Computed values

Zr3Mg (Pm-3n) by DFT-PBEsol -> lowest optical phonon at the zone centre (negative if imaginary) 82.10 cm⁻¹
In2AlN3 (P3m1), +2% biaxial strain in the (0001) plane by MACE-MPA-0+D3(BJ) (machine-learned potential) -> energy relative to the unstrained cell 8.104 meV/atom, mean in-plane stress, positive in tension 4.580 GPa
YScAl4N6 (Cm), -0.75% biaxial strain in the (001) plane by DFT (r2SCAN) -> lattice constant a 15.55 Å, lattice constant b 2.991 Å, lattice constant c 5.479 Å, density 4.470 g/cm³, mean distance to the nearest neighbour 2.033 Å, shortest distance from Sc to its first shell of neighbours 2.123 Å
Mn5NiSnGe (Amm2), -1.5% uniaxial strain along [001] by DFT-PBE -> density of states within about 0.2 eV of the Fermi level 0.819 states/eV per atom, spin polarisation near the Fermi level 9.03 %, largest spin moment on one atom 2.006 μB, energy relative to the unstrained cell 2.046 meV/atom, uniaxial stress, positive in tension -3.317 GPa
Co2Ni2Al3 (R-3m), +2.4% biaxial strain in the (0001) plane, other dimensions held by DFT-PBEsol -> longest distance from Co to its first shell of neighbours 2.712 Å
TaSi5C6 (P3m1) by DFT-PBE -> formation energy -0.13 eV/atom
MgMnSSe (Pmm2) by DFT-PBE (remark: not the ground state) -> bulk modulus 52 GPa
TaNb2Ru3 (P4/mmm) by PW91 -> density of states within about 0.2 eV of the Fermi level 1.031 states/eV per atom